{"formula": "an extra Ir atom in amorphous Zr2Al2O7", "case": "charge +3, mean over cells' lowest sites", "xc": "r2SCAN", "remark": "this method missed its lab check; a learned potential made the glass", "nearest-neighbor distance of Ir [Å]": 2.00}
{"formula": "extra Ir atom in amorphous SiOₓ with x = 1.75", "case": "q = -1, ensemble mean over amorphous models, lowest-energy site in each", "xc": "r2SCAN", "remark": "this method missed its lab check; the glass is a bond-switching model", "nearest-neighbor distance of Ir [Å]": 2.24}